DFT results

C solute at the Σ17 (530)[001] symmetrical tilt GB in bcc Mo, substituting on the most compressed Mo site, one solute atom per 0.87 nm²
functional: r2SCAN
remark: this method missed its lab check
solute binding energy relative to an interstitial site in bulk Mo, negative if bound: -0.52 eV